Computed values

| crystal | symmetry | system | theory | density of states within about 0.4 eV of the Fermi level [states/eV per atom] |
|---|---|---|---|---|
| RbPd2F5 | Imma | neutral V_Pd (4-fold site), supercell of 32 atoms | HISS | 0.012 |